At the HSE06 on r2SCAN+rVV10 geometries level, single-layer ZrSe2 stacked on polar single-layer In2S3 with the α-In2Se3 structure ((1×1)/(1×1) cell, lattice mismatch taken up by the polar layer, its dipole and fourfold-coordinated side facing ZrSe2) (remark: not checked against measurements) shows a computed band gap of 0.90 eV. At the transition-state theory on PBEsol with r2SCAN+rVV10's prefactor level, a single adatom of Cu on Mo(110) with one quarter of its top-layer sites taken by Sb (remark: not checked against measurements; the added element's arrangement is assumed; the prefactor is assumed, and may be tenfold off) shows an atomic exchange rate per path, adatom with surface atom, at 25 °C of 1.9 s⁻¹, an atomic exchange rate per path, adatom with surface atom, at 100 °C of 550 s⁻¹, an atomic exchange rate per path, adatom with surface atom, at 250 °C of 340000 s⁻¹ and an atomic exchange rate per path, adatom with surface atom, at 400 °C of 1.2e+07 s⁻¹. At the B2GP-PLYP-D3(BJ)//ωB97X-D3(BJ) level, the gas-phase dissociation BH2Et → BH2 + C2H5 (remark: not checked against measurements) shows a dissociation energy at 0 K of 4.24 eV. At the r2SCAN+rVV10 level, the band of the antisymmetric Si-O stretch of O bonded to two Si (one mode per cell) at the reacting site after the step O-SiH3* + H2O → O-SiH2(OH)* + H2 (earlier: SiH3(NiPr2) binds at O-H and loses NiPr2 as HNiPr2) on α-cristobalite SiO2(101) with 4.9 single silanols per nm² (1.6 nm² cell) (remark: the product may have lower forms) shows a mean length of the bonds involved in the stretch of 1.613 Å and a bond-projected interatomic force constant in Cartesian coordinates of 27.3 eV/Å². At the r2SCAN+rVV10 level, the reaction Mo(CO)6 → MoC6O6(NH2)* (in which the surface's Si-N bond parts, with what it took from the surface in brackets) at a full inhibitor layer of butyltrihydroxysilane (bound by Si(nBu)(OH)3 + NH2* → SiC4H11O3* + NH3; 3.4 per nm²) on amorphous Si3N4 with 4.3 NH2 and 4.3 NH per nm² (1.16 nm² cell) (remark: not checked against measurements; from a constrained structure, not a true saddle; its edge-sharing tetrahedra may be unusually reactive; one patch of a glass that a learned potential made; the slab has a lower form) shows an energy of the transition state with respect to the separated reactants of 3.75 eV, an activation barrier relative to the adsorbed state of 4.24 eV and an increase in TS energy caused by the inhibitor, relative to the uninhibited surface, each at its best site of 2.76 eV. According to LAK on r2SCAN geometries, an O atom (bonded to 2 Ga and 1 Zn at 1.84 to 1.92 Å) in amorphous-phase InGaZnO4 (pristine, quenched model 4) (remark: such values missed their lab check; a learned potential made the glass) has a ¹⁷O NMR quadrupolar coupling parameter C_Q of 4.36 MHz. At the r2SCAN ΔSCF on r2SCAN+rVV10 geometries level, a surface Hf atom (bonded to 6 O; 1.1 Å below the surface's top heavy atom; one of 4 alike) of bare monoclinic HfO2(001) (remark: its lab check passed, but had no case like this; the surface is metastable, as it has a lower form; less sure for a transition metal in a compound) shows a Hf 4f7/2 core-level shift with respect to the substrate line of -0.14 eV, an initial-state term of ΔE_B(Hf 4f7/2) relative to the substrate line of -0.33 eV and a ΔBE_final(Hf 4f7/2) vs. substrate peak of 0.19 eV. At the LDA level, antipolar o-ZrO2 (Pbca) (film constrained in plane to the (111) net of the polar phase, biaxially strained by +1%, in its own energetically favored orientation) (remark: not checked against measurements) shows an energy relative to the polar orthorhombic Pca2_1 film of -8.9 meV per formula unit. At the r2SCAN level, magnesium-doped HfO2 in the polar Pca2_1 phase, Mg on 6.25% of cation sites with compensating V_O on 3.12% of O sites ((001) film, in-plane biaxial strain 0%, a single quasi-random Hf30Mg2O62 configuration) (remark: not checked against measurements) shows a computed band gap (counting any defect levels) of 4.38 eV. At the harmonic transition-state theory on RPBE//rev-vdW-DF2 level, the reaction Ru(EtCp)2* → Ru(cyclo[C(CHCH3)CHCHCHCH])(EtCp)* + H* on Ru(0001) precovered with 5.0 H per nm² (1.59 nm² surface supercell) (remark: the search may have missed a lower arrangement of the layer; any barrier to entering the layer is left out; may be too fast, as any rise to the separated fragments isn't counted) shows a log10 γ (reaction probability per gas-phase collision with the surface, no blocking by the layer, 300 °C) of -16.3. At the r2SCAN level, the recoil ejection of SiCl from the surface of (111) face of silicon with one chlorine atom bonded to each outermost atom (kick 50° from the outward normal at a random open azimuth to the group SiCl as a whole, which has 3 Si-Si bonds to the surface and whose Si lies 2.06 Å below the highest atom, 1.15 nm² cell at 0 K) shows a mean length of its Si-Si bonds to the surface (before the kick) of 2.35 Å, a Si-Cl bond length within the group (before the kick) of 2.06 Å and a Σq_Bader of the group before the kick of 0.04 e. According to rev-vdW-DF2, substitutional Ni at the Mo site 0.1 Å below the Mo/Si-terminated (110) surface of tetragonal MoSi2 (remark: this method missed its lab check on pure metals) has a substitutional incorporation energy of Ni from its ferromagnetic elemental solid, with the displaced Mo placed in solid Mo of -0.64 eV and a segregation energy ΔE_seg referenced to a like site 4.6 Å beneath the surface (negative values favour this site) of -2.75 eV. At the r2SCAN+rVV10 on rev-vdW-DF2 geometries level, an ordered monolayer of the silanetriol C11H26O4Si (O-H* + R-Si(OH)3 → O-Si(OH)2R* + H2O, R = 11-hydroxyundecyl) on OH-terminated α-Al2O3(0001) with a bridging OH density of 15.3 nm⁻² (3.41 molecules/nm², 2 per cell) (remark: this kind of calculation missed its lab check; such changes were mostly too negative; the silanes aren't cross-linked) shows a surface-dipole contribution to the work function change on coating (vacuum-level step, no band bending) of 1.82 eV. At the r2SCAN-D4/SMD//B3LYP-D4 level, HF2⁻ attack on cluster-modeled low-k organosilicate (Si(CH3)(OH)2-OSi(OH)3) in water with Si-O bond rupture (with 3 extra explicit water molecules and 1 M etchant, via an associative route other than the lowest route identified) (remark: this method missed its lab check) shows a largest free energy barrier at 25 °C measured from the reactants or any preceding minimum of 64.8 kJ/mol. At the r2SCAN with HSE06 band edges level, an interstitial tantalum atom in rutile GeO2 (under the most favourable growth conditions for the dopant, Δμ_Ta = -4 eV relative to the elemental phase) (remark: a lower state may be missing; not converged with the cell's size; not checked against measurements) shows a defect formation energy of the +2 charge state for E_F at the valence band edge of 2.93 eV.